Simulation summary

xenotime YPO4 (I41/amd) / DFT (r2SCAN) (remark: the highest polar mode's) / zone-centre transverse optical phonon frequency: 1057 cm-1